Simulation summary

2H-WSe2, Cl-for-Se substitution next to a Se-site vacancy (Cl_Se–V_Se), 2H polytype, at the measured lattice, charge 0, C1 symmetry / PBEsol / mean distance from Cl to 3 W neighbours (for the defect's Cl) 2.408 Å